DFT results

Formula & Space group & System & Theory & Result \\
\hline
Ti-Cu-Al compound Ti$_3$Cu$_4$Al$_2$ & No. 164 & Cd$_{\mathrm{Al}}$, 1 in 8 & r2SCAN meta-GGA & lattice parameter a 4.274 Å; unit-cell parameter c 7.987 Å; ⟨d⟩ from the doped site to its 14 NNs 2.844 Å; ΔV$_{atom}$/V$_{atom}$ 0.934 % \\
RbCrC$_2$O$_6$ & No. 148 & B$_{\mathrm{C}}$, 1 in 8 & r2SCAN meta-GGA & calculated largest eigenvalue gap in the neighborhood of the Fermi level 2.245 eV; calculated ε(lowest unoccupied) − ε(highest occupied) 0.335 eV \\
Mg-Al-Sn compound Mg$_{14}$AlSn & No. 149 & V$_{\mathrm{Mg}}$[0] (next to 1 Al, 10 Mg and 1 Sn), 48-atom cell & BEEF-vdW & DOS within ~0.4 eV of E$_F$ 0.447 states/eV per atom \\
potassium sodium palladium arsenide KNaPdAs$_2$ & No. 63 & - & MACE-MPA-0 (machine-learned potential) & atomic volume 25.2 Å³ per atom \\